First-principles data

When B3-type AlN with cation-site occupancies of 25% Ca and 25% Sn (fully relaxed, single Al24Ca12Sn12N48 SQS) is calculated with r2SCAN+rVV10, the effective coordination number of N is 3.3 and the average bond length of N is 1.983 Å.
We ran PW6B95-D3(BJ)//ωB97X-D3(BJ) on the gas-phase abstraction Cu(P(CH3)3)(acac) + NH2 → Cu(CH3C(O)CHC(CH2)O)(P(CH3)3) + NH3 (acac: acetylacetonate) (remark: the same calculation in ωB97M-V missed its lab check on transition metals' reaction enthalpies) and found that its enthalpy change from reactants to products at 298 K is -56.0 kJ mol⁻¹.
When the wet-etch step in which H3PO4(aq) cleaves the Ga-O bond of Ga(OH)2(H2O)-OZn(OH)(H2O)2 (a cluster standing in for IGZO, ITO or another oxide of In, Ga, Zn or Sn) (explicit solvation by 3 extra waters, 1 molar etchant, direct channel, not via an adduct) is calculated with ωB97M-V/SMD//B3LYP-D4 (remark: this method missed its lab check; the change with temperature is unreliable; another path, with a much lower barrier, may be taken instead; the metal has fewer neighbors than in many solids, so may react far more easily than its film; the metal may hold too few waters; ωB97M-V's barriers on metals are below measured ones; forms with a further bridge, which can be much lower, were left out), the Gibbs free energy barrier at 80 °C (largest rise from the reactants or any preceding minimum) is 39.9 kJ mol⁻¹, the per-bond log10 TST rate (rate in s⁻¹) for 1 M etchant at T = 80 °C is 7.0, the Gibbs free energy barrier at 160 °C (largest rise from the reactants or any preceding minimum) is 40.5 kJ mol⁻¹ and the per-bond log10 TST rate (rate in s⁻¹) for 1 M etchant at T = 160 °C is 8.1.
When polar Pca2₁ ZrO2 with cation-site fractions of 3.12% Sr and 6.25% Ta (0 GPa, one Zr29Ta2SrO64 quasirandom supercell, spatially uniform +P to −P switching, tetragonal pathway) is calculated with HSE06 on r2SCAN+rVV10 geometries, the calculated electronic band gap (at the transition state) is 5.42 eV.
When a defect pair of substitutional B on the C site and substitutional B on the Si site in 3C-carborundum in F-43m, No. 216 (3C polytype, charge +1, spin 1/2, about Cs symmetry, nucleus: C with 4 Si at 1.88 to 1.90 Å, 3.09 Å from the atom with the most spin, mean of 2 alike) is calculated with PBEsol on HSE06 geometries (remark: probably depends on the cell's size), the isotropic ¹³C hyperfine coupling constant is 5.50 MHz, the dipolar part of the ¹³C hyperfine interaction, (A∥ − A_iso)/2 is 6.08 MHz and the N↑ − N↓ in the atom's Voronoi cell is 0.057 electrons.
We ran r2SCAN on r2SCAN+rVV10 geometries on an F atom (bonded to W; one of 4 alike) of intact adsorbed WF6 on pristine am-Al2O3 surface (surface coverage 0.90 nm⁻²) (remark: one small patch, and a learned potential made the glass; partly dissociated, with a bond stretched by over 18%; at best metastable, as a reacted form is lower; less sure, as electrons probably drifted into a level that the hole pulls down) and found that its final-state Bader charge of F, including the core-hole charge is 0.06 e and its adsorbate Bader electron gain in the core-hole state (overstates charge transfer) is 0.18.
We ran rev-vdW-DF2//r2SCAN+rVV10 on the reaction As(CH3)3(g) → As(CH3)2* + CH3* (dissociative adsorption) at the two atoms of one dimer (bare As and bare As) on bare c(4×4)β-reconstructed GaAs(001) surface (middle dimer of the dimer group, 1.28 nm² slab cell) (remark: not checked against measurements) and found that its adsorption energy before reaction (negative if bound) is -0.50 eV and its best-site reaction energy, separated reactants to product (best of the sites found) is -0.49 eV.
We ran DD-PBE0 on HSE06 geometries on a defect pair of substitutional C on the Si site and substitutional Hf on the Si site in alpha-quartz silicon dioxide (charge +1, spin 1/2, about C1 symmetry, nucleus: Hf with 4 O at 1.89 to 2.04 Å, part of the defect, 2.94 Å from the atom with the most spin) and found that its N↑ − N↓ in the atom's Voronoi cell is -0.001 electrons.
We ran PBEsol on HSE06 geometries on N on O's site next to Y on Zr's site in HfZrO4 in Pc (polar orthorhombic phase, Hf and Zr in alternate (001) planes, charge +1, spin 1/2, on the O site with 2 Hf and 1 Zr at a mean 2.11 Å, about C1 symmetry, nucleus: Hf with 6 O at 2.07 to 2.29 Å and 1 N at 2.23 Å, 2.23 Å from the atom with the most spin) and found that its N↑ − N↓ in the atom's Voronoi cell is 0.018 electrons.
When a defect pair of an O interstitial and an O interstitial in indium gallium zinc oxide (InGaZnO4) in P2/m, No. 10 (ordered cations, spin moment of 0 μB in the +2 charge state and 1 μB in the +1 charge state, with the +2 state in a metastable geometry) is calculated with r2SCAN (remark: a lower electronic state was found; one charge is never the lowest (negative U); the pair isn't bound at some charges; one charge would lose its carrier to a band; such barriers missed their lab check, and real ones can be far lower), the Eb,p (classical, CC diagram, q = +1 before capture) is 0.57 eV and the Marcus-theory energy barrier to hole capture, initial charge +1 is 0.58 eV.
We ran LAK on r2SCAN geometries on an O atom (bonded to 1 In, 1 Ga and 1 Zn; 3.34 Å from the defect) at an O vacancy with one H 3.0 Å away (charge -1; as H on metal; the missing O was bonded to 1 In and 2 Zn; the metals nearest to the vacant site are In at 1.5 Å, Zn at 1.7 Å, Zn at 2.6 Å, Ga at 3.1 Å and Zn at 3.1 Å) in amorphous InGaZnO_x (In/Ga/Zn molar ratio 1/1/4) (remark: such values missed their lab check; a learned potential made the glass; metals trap two of the electrons, and in HSE06 such forms are almost never as stable as charge +1) and found that its ¹⁷O quadrupolar coupling constant C_Q is 4.40 MHz.
We ran PBEsol on the band of the bend of OH bonded to two Hf (mixed with the Hf-O stretch of OH bonded to two Hf; the 4th highest in wavenumber of 4 such; one mode per cell) at the reacting site after the step O-H* + HfCl4 → O-HfCl3* + HCl on amorphous HfO2 with 6.7 OH per nm² (1.2 nm² cell) (remark: not checked against measurements; one small patch, and a learned potential made the glass; the product may have lower forms) and found that its integrated IR absorption intensity per cell, polarised along the surface normal is 25 km/mol.
When substitutional Tc on the Zr site in monoclinic zirconium oxide (spin magnetic moments of 2 and 3 μB in charge states +1 and 0, respectively) is calculated with HSE06 + one-dimensional multiphonon theory (remark: from an extrapolated curve; other routes probably dominate; such values missed their lab check badly, and real capture can be far faster), the electron capture cross-section σn at room temperature via direct multiphonon emission, defect charge q = +1 before capture is 2.5e-20 cm², the electron capture cross-section σn at 150 K via direct multiphonon emission, defect charge q = +1 before capture is 7.5e-21 cm², the electron capture cross-section σn at 450 K via direct multiphonon emission, defect charge q = +1 before capture is 1.3e-19 cm², the electron capture coefficient Cn at room temperature by direct multiphonon capture, initial charge state +1 is 1.7e-13 cm³/s and the apparent activation energy for thermally activated electron capture, from σn(T) near 300 K, capture at charge +1 is 0.08 eV.
We ran PBEsol on r2SCAN geometries on substitutional Re on the Mo site in trimolybdenum silicide (Mo3Si) in Pm-3n, No. 223 (rich limits from the elemental reference phases or the onset of spontaneous vacancy formation, neglecting secondary compound phases) (remark: not checked against measurements) and found that its defect formation energy of dissolved Re, Mo-rich chemical potentials, bulk Re reference is 0.48 eV and its defect formation energy of dissolved Re, Si-rich chemical potentials, bulk Re reference is -0.01 eV.
When H2PO4⁻ attack on a Si(CH3)(OH)2-NHSiH3 cluster representing SiCN with Si–N bond rupture in aqueous medium (3 extra explicit H2O, [etchant] = 1 M, associative pathway) is calculated with ωB97M-V/SMD//B3LYP-D4 (remark: this method missed its lab check), the electronic complexation energy (reactant complex minus separated reactants) is -57.0 kJ mol⁻¹, the electronic energy of the first transition state (Si-O bond formation) relative to the separated reactants is -14.1 kJ mol⁻¹, the ΔEel(separated reactants → intermediate adduct) is -58.7 kJ mol⁻¹, the electronic energy of TS2 (Si-N bond cleavage) relative to the separated reactants is -56.2 kJ mol⁻¹ and the Eel(product complex) − Eel(separated reactants) is -83.8 kJ mol⁻¹.
We ran r2SCAN on NiAl (CsCl prototype), Σ5 (210)[001] symmetric tilt GB, Co on Al site (Al substitutional site, 1.9 Å off the boundary plane, 1 solute/0.73 nm²) (remark: not checked against measurements) and found that its segregation energy relative to a substitutional site in bulk NiAl (negative = favorable segregation) is -0.10 eV.
We ran r2SCAN on an In atom (neighbours O at 1.99, 2.08, 2.11, 2.23 and 2.36 Å; nearest metal In at 3.24 Å; 2.27 Å from the defect) at an O vacancy (charge +2; the missing O was bonded to 3 In; nearest metals In at 2.3 Å, In at 2.3 Å, In at 2.6 Å, In at 3.0 Å and In at 3.5 Å) in a-In2O3 (remark: not checked against measurements; a learned potential made the glass; includes a lasting rearrangement of the glass; without the cell's charged background, about 0.2 eV higher per unit of positive charge; with the core hole its sign may differ) and found that its In 1s binding energy shift without final-state effects, relative to the In average in the defect-free film is 0.19 eV and its initial-state In 1s core-level binding energy shift relative to the same atom in the defect-free structure is 0.51 eV.
When a defect pair of a substitutional B dopant and a C interstitial in carbon (C) in Fd-3m, No. 227 (charge 0, spin 1/2, about Cs symmetry, nucleus: C with 4 C at 1.49 to 1.56 Å, 2.13 Å from the atom with the most spin, mean of 2 alike) is calculated with r2SCAN on HSE06 geometries (remark: in a test radical the isotropic part was over 25% off the all-electron value), the isotropic ¹³C hyperfine coupling constant is 50.4 MHz and the dipolar part of the ¹³C hyperfine interaction, (A∥ − A_iso)/2 is 4.29 MHz.
We ran DD-RSH-CAM + a hydrogenic model with r2SCAN's band mass on substitutional Er on the Pb site in clausthalite (lead(II) selenide) (remark: spin-orbit coupling matters here, and is left out; this method missed its lab check; 4f levels left out) and found that its trap level Et − Ev (+/0) is 0.54 eV and its trap depth Ec − Et (+/0) is 0.00 eV.
We ran r2SCAN+rVV10 on the band of the antisymmetric deformation of CH3 bonded to C (4 modes per cell) at the reacting site after the step ZnEt2 → ZnEt* + Et* on bare (111)-oriented Ir (simulation cell of 1.0 nm²) (remark: not checked against measurements; noisy force constants; the product may have lower forms) and found that its integrated IR absorption intensity per cell, polarised along the surface normal is 2.0 km/mol.
We ran PBEsol on HSE06 geometries on substitutional Sb on the N site in wurtzite aluminium nitride in P63mc, No. 186 (charge +3, spin 3/2, about C3v symmetry, nucleus: N with 4 Al at 1.87 to 1.93 Å, 2.93 Å from the atom with the most spin, mean of 3 alike) (remark: the ground state is unsure) and found that its a_iso(¹⁴N) is 5.28 MHz, its ¹⁴N anisotropic hyperfine constant b (A∥ = a + 2b) is 2.30 MHz, its e²Qq/h (¹⁴N) is -0.47 MHz and its N↑ − N↓ in the atom's Voronoi cell is 0.139 electrons.
We ran r2SCAN+rVV10 on a free-standing α-Al2O3(01-12) slab (corundum, R-3c) with 8 cation layers ((hkl) relative to a 4.8 Å × 4.8 Å × 13.0 Å cell, 2 × 2 in-plane supercell, adsorbate-free, 2 Mg on Al sites with 1 V_O per 97 Å² cell, dopants in the first cation layer) (remark: not checked against measurements) and found that its average change in bond vectors upon doping, cation layer 1 counted from the surface near the dopants is 0.23 Å, its average change in bond vectors upon doping, cation layer 2 counted from the surface near the dopants is 0.12 Å, its average change in bond vectors upon doping, cation layer 3 counted from the surface near the dopants is 0.03 Å, its average change in bond vectors upon doping, cation layer 4 counted from the surface near the dopants is 0.01 Å, its average change in bond vectors upon doping, cation layer 5 counted from the surface near the dopants is 0.00 Å and its average change in bond vectors upon doping, cation layer 6 counted from the surface near the dopants is 0.00 Å.
When a single Ta adatom on free-standing pristine monolayer 1H-MoS2 under 4% biaxial tensile strain (adsorption configuration, supercell of 81 atoms excluding the adatom) is calculated with r2SCAN+rVV10, the top filled electronic level, measured from the vacuum level on the side where the atom sits is -5.11 eV and the bottom empty electronic level, measured from the vacuum level on the side where the atom sits is -4.81 eV.
We ran r2SCAN with half a core hole on an O atom (of a hydroxyl; neighbours Ga at 1.83 Å (which has 4 O), Ga at 2.06 Å (5 O); H at 0.973 Å; 0.97 Å from the defect) at interstitial H (charge +1; as a hydroxyl; nearest metals Ga at 2.4 Å, Zn at 2.6 Å, Ga at 2.6 Å, Zn at 3.1 Å and Ga at 3.1 Å) in amorphous Ga-Zn oxide (Ga:Zn = 5:1) (1 eV broadening, energy scale calibrated to ZnO's measured peak) (remark: such values missed their lab check; a learned potential made the glass; includes a lasting rearrangement of the glass) and found that its oxygen K-edge XAS onset (0.25 Mb cross-section threshold) is 534.23 eV, its center of mass of the O K-edge XAS spectrum between 528 and 548 eV is 540.62 eV, its E_peak (O K-edge XAS, peak 1 of 2) is 537.6 eV and its absorption peak position E_peak at the O K edge (peak 2 of 2) is 542.0 eV.